compound  system  theory  remark  final-state (screening) part of the Zn 2p3/2 shift (relative to the substrate's own line) [eV]
hydroxylated wurtzite ZnO(0001) (5.6 bridging OH/nm²)  surface Zn atom (bonded to 3 O, and to N of the adsorbate; 1.2 Å below the adsorbate-free surface's top heavy atom) beside the adsorbed product of the step O-SnMe(NMe2)2* + H2O → O-SnMe(NMe2)(OH)* + HNMe2 (earlier: SnMe(NMe2)3 binds at O-H and loses NMe2 as HNMe2), coverage 0.92 per nm²  r²SCAN ΔSCF on r²SCAN+rVV10 geometries  its lab check passed, but had no case like this; the slab has an unscreened polarization field; the product may have lower forms  -0.03